Relaxed structures from a DFT study of an In vacancy near the interface of Al2O3 on In-terminated InP(001)

They can include metastable forms and reference structures, such as a clean host or a free molecule. Learned potentials proposed many of the starting structures, and made any amorphous part.

A periodic cell (Al58H2In55O98P48, charge -1), relaxed in r2SCAN:
261
Lattice="11.8136 0 0 0 11.8136 0 0.3338 0.4991 31.6408" pbc="T T T"
In 6.45 5.712 0.006
In 0.514 0.123 0.08
O 7.906 10.834 0.104
In 8.988 3.051 0.154
In 2.765 3.296 0.239
In 11.496 6.294 0.169
In 6.08 0.021 0.438
In 8.932 9.22 0.931
In 2.944 9.073 1.002
P 4.54 4.727 1.568
P 7.435 1.755 1.717
P 10.307 4.626 1.711
P 1.573 1.681 1.837
P 1.373 7.385 1.85
P 7.334 7.463 1.79
P 10.669 10.752 1.882
P 4.572 10.608 2.053
In 8.993 0.284 3.237
In 0.036 3.164 3.212
In 5.924 3.251 3.18
In 3.081 6.043 3.244
In 8.868 6.064 3.289
In 3.001 0.292 3.431
In 5.995 8.963 3.407
In 0.071 9.078 3.351
P 1.585 4.571 4.715
P 7.539 10.536 4.716
P 4.581 1.742 4.782
P 10.409 1.735 4.785
P 7.419 4.6 4.785
P 4.449 7.539 4.817
P 10.4 7.536 4.757
P 1.586 10.506 4.842
In 6.056 0.196 6.234
In 0.113 6.059 6.218
In 0.067 0.204 6.259
In 3.046 3.144 6.279
In 8.934 3.162 6.291
In 5.97 6.081 6.287
In 3.027 9.023 6.348
In 8.964 9.053 6.251
P 1.559 1.669 7.737
P 7.479 7.572 7.721
P 4.55 10.543 7.71
P 10.438 10.504 7.745
P 7.52 1.645 7.771
P 4.524 4.598 7.779
P 10.458 4.611 7.753
P 1.567 7.476 7.773
In 3.046 0.177 9.212
In 8.972 6.103 9.213
In 11.902 8.988 9.219
In 5.997 9.051 9.2
In 9.029 0.193 9.284
In 0.1 3.122 9.286
In 6.038 3.134 9.252
In 3.021 5.988 9.317
P 1.525 10.507 10.626
P 4.511 1.69 10.664
P 7.543 4.633 10.734
P 4.543 7.532 10.669
P 7.491 10.506 10.673
P 10.553 1.595 10.819
P 10.443 7.511 10.757
P 1.601 4.48 10.868
In 5.997 0.202 12.1
In 3.026 9.044 12.054
In 9.046 3.124 12.194
In 6.038 6.128 12.205
In 8.929 9.029 12.178
In 0.13 6.04 12.269
In 0.31 11.984 12.443
In 3.069 2.935 12.456
P 4.373 10.629 13.488
P 7.411 1.788 13.579
P 4.504 4.707 13.636
P 10.304 10.546 13.644
P 7.483 7.602 13.717
P 1.495 7.694 13.654
P 10.502 4.545 13.917
In 2.602 0.655 14.225
In 8.953 0.399 15.028
In 2.915 6.11 15.033
In 5.925 9.263 14.964
In 5.868 3.164 15.128
P 11.828 3.24 15.225
In 11.737 9.109 15.166
In 8.914 6.085 15.268
P 1.409 10.961 16.196
P 4.436 1.389 16.258
P 4.494 7.656 16.423
P 1.291 4.635 16.518
P 7.287 10.878 16.452
P 10.453 1.978 16.556
P 7.327 4.621 16.683
P 10.444 7.514 16.777
In 2.876 9.29 17.344
In 8.752 9.184 17.526
In 2.976 2.898 17.559
In 6.201 6.521 17.935
In 0.311 0.486 18.09
In 8.797 3.14 18.195
In 5.957 0.521 18.328
O 1.45 8.013 18.289
In 0.348 6.245 18.444
O 7.227 8.163 18.574
O 1.473 2.055 18.77
O 7.768 1.481 19.095
O 4.353 3.328 19.089
H 9.608 4.174 19.324
O 2.586 10.225 19.261
O 8.55 10.272 19.363
O 3.318 6.003 19.625
O 4.267 0.707 19.718
Al 1.274 9.039 19.696
O 5.53 10.219 19.826
O 0.649 4.633 19.876
Al 4.535 4.828 19.94
O 6.008 5.84 19.937
Al 7.05 9.334 19.905
O 11.383 9.379 19.988
O 11.449 11.839 20.006
Al 1.064 2.955 20.206
Al 10.041 10.68 20.288
Al 3.918 10.864 20.275
O 11.66 6.97 20.603
Al 4.308 2.248 20.701
Al 7.908 1.436 20.91
O 11.356 2.496 20.989
O 6.192 2.191 21.08
Al 3.025 6.82 21.1
O 2.214 8.347 21.051
O 2.531 2.947 21.204
O 9.475 0.475 21.311
Al 0.379 5.518 21.367
O 7.104 8.245 21.365
O 4.689 4.027 21.536
Al 6.136 6.727 21.503
Al 10.912 8.369 21.481
O 9.517 9.581 21.598
Al 11.32 0.81 21.736
O 8.471 3.077 21.673
O 3.112 10.664 21.953
Al 10.197 3.276 22.117
Al 6.63 3.687 22.085
O 2.047 5.665 22.103
O 4.472 6.915 22.11
O 7.248 11.969 22.102
O 4.211 1.189 22.308
O 10.858 4.91 22.376
O 1.177 0.919 22.512
O 6.85 5.451 22.526
Al 3.001 4.086 22.557
O 9.808 7.41 22.617
Al 2.108 9.263 22.591
Al 8.409 8.586 22.656
O 0.291 9.064 22.663
Al 5.888 1.077 22.766
Al 8.897 11.527 22.975
Al 2.793 12.147 22.96
O 10.797 11.483 23.176
O 10.907 2.335 23.445
O 6.424 2.684 23.535
Al 10.177 6.038 23.629
O 1.549 3.732 23.739
O 4.09 4.746 23.84
O 2.829 8.11 23.76
O 8.481 9.999 23.844
Al 0.955 2.048 23.925
Al 3.762 6.566 23.94
O 7.558 7.715 24.009
Al 11.717 10.238 23.956
O 8.752 1.121 24.13
Al 7.148 6.027 24.225
O 1.732 10.341 24.219
O 8.861 5.202 24.428
O 2.724 1.228 24.516
O 6.074 0.44 24.551
O 11.654 6.364 24.579
Al 7.247 1.75 24.763
Al 1.116 5.104 24.849
O 5.26 6.853 24.83
Al 10.214 1.65 25.08
Al 2.347 8.979 25.229
Al 8.125 8.966 25.272
O 12.003 1.421 25.39
Al 4.969 4.538 25.359
O 6.708 4.764 25.395
O 2.555 5.952 25.363
O 10.941 9.575 25.392
O 6.312 9.575 25.57
O 9.397 7.597 25.745
Al 8.44 4.137 25.883
Al 11.312 7.77 25.859
Al 3.636 1.382 26.032
O 10.139 3.325 25.976
Al 5.363 8.169 26.031
Al 6.029 11.254 26.026
O 4.555 2.951 26.105
O 7.749 2.501 26.218
O 3.682 8.745 26.343
O 0.987 4.277 26.433
O 1.194 8.319 26.366
O 9.675 0.472 26.47
O 4.515 11.805 26.718
O 8.545 9.73 26.883
Al 10.221 10.526 26.868
Al 0.708 0.971 26.972
O 4.455 5.314 26.985
Al 2.575 5.079 27.122
Al 11.364 3.588 27.233
O 11.054 6.533 27.188
Al 9.287 6.646 27.225
O 6.521 7.455 27.226
O 12.02 11.171 27.229
O 2.348 1.428 27.29
O 8.594 5.054 27.426
O 6.889 12.084 27.388
Al 8.375 1.292 27.572
Al 2.561 8.08 27.729
Al 4.775 3.631 27.871
O 11.503 1.988 28.03
O 1.89 6.419 28.089
Al 5.518 6.319 28.245
Al 7.626 8.867 28.24
O 3.033 3.782 28.347
O 10.78 9.419 28.406
Al 12.051 6.13 28.548
O 4.122 7.536 28.524
Al 5.358 12.148 28.525
O 4.854 2.058 28.602
O 6.118 4.619 28.625
O 8.808 7.476 28.648
O 6.052 9.683 28.613
O 8.515 2.678 28.735
O 11.649 4.424 28.814
O 1.974 9.515 28.842
Al 0.382 10.358 28.759
Al 3.035 1.907 28.922
Al 7.848 4.257 28.9
O 9.195 12.13 29.022
O 3.661 11.93 29.324
Al 10.652 1.212 29.412
Al 5.146 8.543 29.558
Al 9.982 8.4 29.67
O 8.449 9.546 29.745
O 11.447 7.104 29.805
O 6.093 7.08 29.919
O 11.781 11.698 29.895
Al 3 10.488 29.966
Al 8.036 11.213 29.992
O 6.432 12.023 30.015
O 1.72 2.14 30.134
Al 0.558 3.488 30.171
O 8.107 4.827 30.608
O 10.897 2.479 30.715
O 4.149 9.357 30.707
H 4.269 3.013 30.844
O 1.278 4.726 31.197
O 10.355 8.444 31.422
O 2.105 10.82 31.433

A periodic cell (Al58H2In55O98P48, charge -1), relaxed in r2SCAN:
261
Lattice="11.8136 0 0 0 11.8136 0 0.3338 0.4991 31.6408" pbc="T T T"
In 0.504 0.145 0.07
In 8.982 3.069 0.14
O 7.897 10.866 0.102
In 2.756 3.323 0.221
In 11.508 6.304 0.155
In 6.069 0.053 0.427
In 8.926 9.241 0.901
In 2.932 9.095 0.994
P 4.521 4.763 1.538
P 7.417 1.791 1.694
P 10.291 4.656 1.684
P 1.548 1.724 1.813
P 1.359 7.41 1.833
P 7.316 7.495 1.751
P 10.649 10.789 1.851
P 4.553 10.643 2.026
In 5.901 3.287 3.141
In 8.974 0.318 3.201
In 11.825 3.206 3.186
In 3.068 6.077 3.217
In 8.85 6.102 3.245
In 0.052 9.116 3.308
In 2.98 0.337 3.383
In 5.98 8.996 3.364
P 4.553 1.782 4.731
P 10.379 1.78 4.745
P 1.557 4.62 4.68
P 7.393 4.645 4.729
P 10.37 7.585 4.7
P 7.514 10.574 4.669
P 4.431 7.583 4.775
P 1.563 10.559 4.781
In 6.016 0.229 6.169
In 11.86 0.253 6.198
In 3.019 3.184 6.222
In 8.893 3.209 6.235
In 0.084 6.127 6.163
In 5.955 6.124 6.234
In 8.939 9.091 6.199
In 3.011 9.096 6.275
P 1.554 1.694 7.681
P 7.451 1.693 7.693
P 4.489 4.646 7.699
P 10.418 4.673 7.663
P 1.526 7.593 7.689
P 7.447 7.624 7.665
P 4.529 10.584 7.67
P 10.405 10.568 7.667
In 8.945 6.155 9.148
In 3.036 0.219 9.178
In 8.95 0.229 9.175
In 5.972 3.17 9.186
In 11.888 3.183 9.163
In 3.008 6.113 9.173
In 5.974 9.091 9.167
In 11.863 9.085 9.166
P 10.427 1.701 10.63
P 1.539 4.658 10.642
P 7.487 4.657 10.604
P 4.511 7.578 10.616
P 10.412 7.601 10.645
P 1.536 10.555 10.626
P 7.462 10.556 10.623
P 4.505 1.693 10.662
In 6.048 0.254 12.134
In 9.038 3.267 12.134
In 6.013 6.11 12.109
In 2.975 9.014 12.073
In 8.909 9.059 12.119
In 11.924 0.263 12.164
In 2.949 3.128 12.151
In 11.838 6.076 12.178
P 4.511 10.495 13.446
P 4.541 4.599 13.54
P 10.372 10.557 13.542
P 7.558 1.751 13.563
P 7.492 7.543 13.623
P 1.544 7.576 13.618
P 1.453 1.786 13.682
P 10.565 4.527 13.69
In 3.042 12.016 14.862
In 3.014 5.987 15.038
In 11.715 8.984 15.047
In 5.961 9.082 15.005
In 9.013 0.28 15.094
In 6.027 3.16 15.058
In 9.094 6.046 15.111
P 1.519 4.325 16.282
P 1.444 10.638 16.286
P 4.722 1.374 16.384
P 7.244 10.757 16.421
P 4.563 7.508 16.506
P 7.57 4.511 16.604
P 10.488 7.495 16.688
P 10.416 1.043 17.042
In 2.908 9.074 17.548
In 8.837 9.152 17.523
In 3.05 2.746 17.565
In 6.438 6.378 17.883
In 9.002 2.829 18.116
In 1.606 5.679 18.301
In 6.065 0.303 18.431
O 1.454 7.739 18.373
In 0.855 11.762 18.522
O 7.311 8.085 18.582
O 1.569 1.895 18.85
O 4.359 3.31 19.13
O 7.723 1.386 19.163
O 2.588 10.364 19.198
H 9.591 3.951 19.295
O 8.527 10.246 19.392
O 3.31 5.968 19.667
O 4.348 0.688 19.764
O 5.54 10.18 19.776
O 0.753 4.581 19.925
O 6.016 5.846 19.926
Al 0.831 8.349 19.857
O 11.13 9.219 19.935
Al 7.067 9.272 19.877
Al 4.592 4.798 19.96
Al 1.111 2.861 20.241
Al 10.006 10.691 20.324
Al 3.918 10.857 20.274
O 11.599 11.627 20.305
Al 4.346 2.229 20.732
Al 7.914 1.428 20.949
O 11.807 7.081 20.856
O 11.389 2.449 21
O 2.248 8.356 20.992
O 6.208 2.2 21.14
Al 3.064 6.835 21.17
O 9.494 0.494 21.325
O 2.571 2.909 21.252
Al 0.421 5.499 21.381
O 7.104 8.247 21.381
Al 6.17 6.713 21.5
O 4.709 4.047 21.565
Al 10.798 8.426 21.612
O 8.484 3.077 21.705
O 9.467 9.692 21.73
Al 11.339 0.786 21.835
O 3.142 10.665 21.959
Al 10.22 3.257 22.098
Al 6.674 3.684 22.125
O 2.096 5.653 22.125
O 4.518 6.919 22.117
O 7.253 11.961 22.134
O 10.853 4.917 22.337
O 4.23 1.184 22.353
O 6.878 5.456 22.541
Al 2.099 9.29 22.538
O 1.2 0.911 22.581
Al 3.034 4.069 22.58
O 9.728 7.428 22.649
O 0.276 9.155 22.644
Al 8.332 8.633 22.72
Al 5.905 1.084 22.804
Al 8.897 11.508 22.998
Al 2.817 12.134 23.003
O 10.777 11.53 23.296
O 10.929 2.342 23.446
O 6.431 2.701 23.581
Al 10.169 6.028 23.608
O 2.802 8.101 23.712
O 1.557 3.747 23.752
O 4.099 4.745 23.871
O 8.43 10.023 23.923
Al 0.99 2.06 23.961
Al 3.748 6.56 23.972
Al 11.743 10.284 23.999
O 8.746 1.139 24.136
O 7.516 7.733 24.054
Al 7.149 6.037 24.245
O 1.758 10.357 24.218
O 8.864 5.215 24.436
O 6.076 0.45 24.585
O 2.744 1.241 24.552
O 11.642 6.373 24.559
Al 7.254 1.754 24.799
Al 1.11 5.118 24.854
O 5.243 6.858 24.85
Al 10.226 1.638 25.066
Al 2.346 8.967 25.198
Al 8.1 8.972 25.328
O 12.015 1.448 25.414
Al 4.987 4.532 25.377
O 6.719 4.779 25.418
O 2.544 5.976 25.365
O 10.943 9.579 25.401
O 6.297 9.583 25.611
O 9.383 7.614 25.765
Al 8.453 4.143 25.889
Al 11.299 7.78 25.857
O 10.143 3.329 25.967
Al 5.354 8.172 26.048
Al 3.647 1.389 26.065
O 4.57 2.953 26.13
Al 6.031 11.262 26.053
O 7.75 2.517 26.25
O 1.19 8.321 26.344
O 3.67 8.752 26.321
O 0.989 4.292 26.436
O 9.677 0.478 26.472
O 4.519 11.811 26.754
O 8.541 9.742 26.92
Al 10.217 10.536 26.878
Al 0.712 0.983 26.993
O 4.452 5.32 26.989
Al 2.575 5.091 27.13
Al 11.361 3.593 27.227
O 11.053 6.541 27.18
Al 9.287 6.655 27.238
O 6.531 7.459 27.23
O 12.021 11.181 27.225
O 2.351 1.44 27.313
O 8.607 5.058 27.433
O 6.892 12.099 27.404
Al 8.382 1.301 27.581
Al 2.553 8.097 27.712
Al 4.774 3.642 27.886
O 11.499 2.002 28.039
O 1.889 6.436 28.087
Al 5.521 6.327 28.243
Al 7.629 8.869 28.27
O 3.032 3.799 28.36
O 10.782 9.431 28.409
Al 12.05 6.14 28.542
O 4.124 7.557 28.497
Al 5.354 12.166 28.535
O 4.852 2.075 28.623
O 6.125 4.627 28.623
O 6.062 9.689 28.636
O 8.812 7.481 28.667
O 8.54 2.685 28.757
O 11.642 4.437 28.807
O 1.971 9.53 28.829
Al 0.378 10.374 28.76
Al 3.035 1.922 28.943
Al 7.854 4.262 28.9
O 9.193 12.13 29.022
O 3.659 11.947 29.343
Al 10.637 1.233 29.414
Al 5.134 8.55 29.556
Al 9.994 8.409 29.676
O 11.446 7.115 29.795
O 8.457 9.552 29.773
O 6.077 7.085 29.913
O 11.775 11.72 29.887
Al 2.99 10.5 29.962
Al 8.028 11.223 29.992
O 6.428 12.037 30.014
O 1.713 2.161 30.14
Al 0.548 3.506 30.166
O 8.104 4.847 30.601
O 10.893 2.496 30.717
O 4.13 9.36 30.7
H 4.263 3.016 30.846
O 1.271 4.756 31.177
O 10.378 8.462 31.424
O 2.085 10.831 31.423
In 6.78 6.225 31.636

A periodic cell (Al58H2In55O98P48, charge -1), relaxed in r2SCAN:
261
Lattice="11.8136 0 0 0 11.8136 0 0.3338 0.4991 31.6408" pbc="T T T"
In 6.444 5.69 0.007
In 0.49 0.125 0.075
O 7.887 10.84 0.094
In 8.976 3.036 0.156
In 2.745 3.286 0.227
In 11.492 6.277 0.167
In 6.055 0.019 0.418
In 8.903 9.21 0.901
In 2.918 9.069 1.001
P 4.508 4.723 1.553
P 7.403 1.75 1.707
P 10.278 4.624 1.702
P 1.531 1.69 1.825
P 1.347 7.381 1.846
P 7.302 7.461 1.769
P 10.631 10.748 1.865
P 4.546 10.611 2.037
In 8.949 0.267 3.221
In 5.879 3.239 3.159
In 11.802 3.163 3.204
In 3.044 6.031 3.236
In 8.827 6.059 3.267
In 11.839 9.072 3.33
In 2.958 0.29 3.395
In 5.959 8.953 3.384
P 1.531 4.569 4.707
P 10.346 7.534 4.729
P 7.489 10.523 4.704
P 4.525 1.732 4.755
P 10.354 1.731 4.764
P 7.366 4.598 4.753
P 4.41 7.535 4.796
P 1.542 10.511 4.804
In 5.973 0.168 6.201
In 11.826 0.196 6.221
In 11.863 6.066 6.196
In 8.906 9.028 6.234
In 2.982 3.12 6.253
In 8.858 3.148 6.258
In 5.922 6.068 6.265
In 2.982 9.036 6.301
P 1.516 1.623 7.726
P 7.408 1.638 7.721
P 4.444 4.592 7.73
P 10.379 4.606 7.703
P 1.496 7.531 7.719
P 7.417 7.558 7.713
P 4.491 10.519 7.716
P 10.383 10.501 7.7
In 8.896 0.149 9.182
In 5.911 3.102 9.214
In 11.849 3.115 9.2
In 2.962 6.049 9.215
In 8.905 6.076 9.2
In 5.93 9.015 9.213
In 11.832 9.009 9.206
In 2.975 11.938 9.232
P 4.417 1.641 10.694
P 10.384 1.607 10.654
P 1.478 4.6 10.701
P 7.407 4.602 10.656
P 4.458 7.507 10.675
P 10.405 7.504 10.701
P 1.508 10.43 10.72
P 7.434 10.479 10.66
In 8.922 3.131 12.102
In 8.883 8.959 12.133
In 5.942 11.968 12.114
In 2.912 3.101 12.208
In 5.928 6.048 12.193
In 2.934 8.866 12.217
In 11.827 11.931 12.18
In 11.847 6.04 12.283
P 7.448 1.661 13.544
P 4.438 10.452 13.502
P 4.427 4.571 13.649
P 10.344 10.407 13.63
P 1.3 1.726 13.704
P 10.427 4.431 13.718
P 7.477 7.482 13.659
P 1.59 7.351 13.868
In 3.019 12.046 14.896
P 11.714 2.988 15.004
In 5.938 3.076 15.045
In 5.955 9.069 14.96
In 8.911 12.011 15.027
In 8.926 5.918 15.132
In 11.853 8.96 15.13
In 2.939 5.625 15.51
P 10.479 1.656 16.424
P 1.431 10.709 16.392
P 7.216 10.745 16.441
P 4.541 1.513 16.475
P 4.587 7.483 16.457
P 7.386 4.521 16.646
P 10.422 7.405 16.702
In 2.967 9.043 17.449
In 3.002 3.303 17.452
In 8.807 9.167 17.532
In 8.911 2.963 18.043
In 6.346 6.453 17.966
In 0.34 0.533 18.125
In 6.024 0.432 18.417
O 1.432 7.945 18.422
O 1.451 2.277 18.572
In 11.83 6.451 18.649
O 7.341 8.114 18.635
O 7.821 1.428 19.097
O 4.387 3.366 19.09
H 9.794 4.04 19.097
O 2.702 10.147 19.299
O 8.635 10.267 19.364
O 3.423 6.06 19.648
O 4.292 0.697 19.753
O 0.654 4.759 19.828
Al 1.313 9.085 19.752
O 5.628 10.257 19.828
Al 7.138 9.331 19.92
Al 4.599 4.851 19.956
O 6.101 5.819 19.98
O 11.404 9.378 20.029
Al 1.086 3.052 20.103
O 11.588 11.838 20.104
Al 10.108 10.73 20.311
Al 3.986 10.857 20.31
Al 4.327 2.275 20.665
O 11.575 6.985 20.721
Al 7.957 1.463 20.904
O 11.42 2.558 20.954
O 6.231 2.214 21.066
O 2.531 2.998 21.144
Al 3.067 6.848 21.115
O 2.201 8.348 21.115
O 9.537 0.518 21.309
Al 0.408 5.534 21.408
O 7.137 8.27 21.396
O 4.712 4.036 21.549
Al 6.174 6.745 21.528
O 8.513 3.113 21.646
Al 10.911 8.434 21.564
O 9.529 9.658 21.65
Al 11.379 0.872 21.775
O 3.171 10.671 21.991
Al 10.237 3.297 22.093
Al 6.665 3.712 22.075
O 2.077 5.682 22.1
O 4.509 6.948 22.135
O 7.291 11.992 22.088
O 4.237 1.247 22.307
O 10.878 4.928 22.403
O 1.234 0.942 22.531
Al 3.031 4.095 22.541
O 6.877 5.469 22.553
Al 2.135 9.288 22.639
Al 5.925 1.112 22.739
O 9.811 7.466 22.68
Al 8.41 8.627 22.7
O 0.313 9.105 22.711
Al 2.848 0.366 22.965
Al 8.939 11.533 22.968
O 10.828 11.517 23.22
O 10.952 2.318 23.396
O 6.469 2.706 23.522
O 1.575 3.752 23.733
Al 10.19 6.065 23.652
O 4.105 4.763 23.843
O 2.852 8.124 23.794
Al 1.011 2.063 23.937
O 8.484 10.032 23.883
Al 3.782 6.58 23.954
O 7.554 7.74 24.039
Al 11.75 10.279 24.005
O 8.777 1.144 24.112
Al 7.165 6.045 24.25
O 1.763 10.36 24.262
O 8.877 5.227 24.447
O 6.092 0.458 24.534
O 2.757 1.255 24.524
O 11.678 6.383 24.587
Al 7.272 1.761 24.752
Al 1.137 5.117 24.855
O 5.272 6.852 24.86
Al 10.243 1.644 25.054
Al 2.369 8.992 25.263
Al 8.132 8.985 25.301
O 12.029 1.44 25.388
Al 4.982 4.567 25.366
O 6.724 4.773 25.409
O 2.575 5.96 25.378
O 10.957 9.589 25.417
O 6.317 9.589 25.587
O 9.412 7.612 25.758
O 10.158 3.326 25.947
Al 8.456 4.14 25.881
Al 11.328 7.786 25.874
Al 3.654 1.407 26.044
Al 6.037 11.275 26.009
O 4.568 2.975 26.109
Al 5.377 8.179 26.051
O 7.762 2.506 26.216
O 1 4.282 26.434
O 1.21 8.328 26.388
O 3.7 8.754 26.375
O 9.691 0.476 26.455
O 4.526 11.82 26.713
O 8.554 9.738 26.909
Al 10.229 10.536 26.885
Al 0.719 0.984 26.977
O 4.469 5.329 27.001
Al 2.588 5.088 27.131
Al 11.367 3.594 27.221
O 11.069 6.537 27.189
Al 9.303 6.648 27.229
O 6.536 7.463 27.242
O 12.032 11.185 27.237
O 2.359 1.445 27.293
O 8.621 5.049 27.428
O 6.897 12.091 27.377
Al 8.387 1.291 27.555
Al 2.573 8.084 27.753
Al 4.789 3.643 27.873
O 11.503 1.997 28.026
O 1.901 6.421 28.102
Al 5.532 6.324 28.259
Al 7.638 8.86 28.259
O 3.048 3.793 28.357
O 10.794 9.424 28.414
O 4.131 7.539 28.546
Al 5.363 12.16 28.512
O 4.862 2.068 28.597
O 6.139 4.621 28.626
Al 12.061 6.131 28.551
O 6.073 9.682 28.642
O 8.549 2.672 28.729
O 8.824 7.472 28.656
O 11.646 4.427 28.806
Al 0.391 10.368 28.766
Al 3.043 1.922 28.928
Al 7.868 4.25 28.897
O 1.982 9.525 28.852
O 9.195 12.115 29.002
O 3.669 11.94 29.323
Al 10.636 1.223 29.4
Al 5.155 8.546 29.578
Al 9.999 8.397 29.675
O 11.461 7.109 29.804
O 8.467 9.542 29.763
O 6.104 7.08 29.928
O 11.77 11.711 29.893
Al 3.009 10.502 29.971
Al 8.03 11.211 29.979
O 6.434 12.036 29.998
O 1.717 2.15 30.129
Al 0.546 3.488 30.163
O 8.109 4.816 30.607
O 10.888 2.479 30.712
O 4.152 9.367 30.716
H 4.259 2.975 30.859
O 1.263 4.73 31.189
O 10.354 8.426 31.431
O 2.098 10.831 31.429
